Task: estimate the LAK on r2SCAN geometries result for a Zn atom (neighbours O at 1.90, 1.92, 2.00 and 2.19 Å; nearest metal Ga at 3.06 Å; 2.63 Å from the defect) at interstitial H (charge +1; as a hydroxyl; nearest metals Zn at 2.4 Å, Ga at 2.5 Å, Zn at 2.6 Å, Ga at 2.6 Å and Zn at 2.8 Å) in Ga-Zn-O in the amorphous phase (Ga:Zn at. ratio 1:5) (remark: such values missed their lab check; a learned potential made the glass).
Answer: QCC C_Q for Zn-67 27.0 MHz and quadrupole asymmetry parameter η 0.67